LDA (SIESTA, on a learned potential's structure, single-ζ) predicts that a Σ17(410) grain boundary in Cu with its roomy atom taken out has a specific GB resistivity γ of 0.264 fΩ m².
LDA (CP2K, unrelaxed, basis: double-ζ polarised, transmission mesh ang: 100) gives the (11-24) ruthenium grain boundary a specific GB resistivity γ of 0.768 fΩ m².
LDA (SIESTA, on a learned potential's structure, single-ζ) predicts that the Mo Σ17(530) boundary (O in interstitial void no. 1) has a specific GB resistivity γ of 0.868 fΩ m².
r²SCAN (our DFT code, on a learned potential's structure, cutoff ev: 500, mesh ang: 28, transmission mesh ang: 130) predicts that the Σ5(210) Cu tilt boundary decorated with S at the open substitutional site has a specific GB resistivity γ of 0.857 fΩ m².
LDA (SIESTA, on a learned potential's structure, single-ζ) gives a Σ13(134) grain boundary in Mo a specific GB resistivity γ of 0.704 fΩ m².